Calculations on Mg3Ta2Mo2Si2N10 (space group P-3m1) with r²SCAN yield a formation energy of -1.14 eV/atom.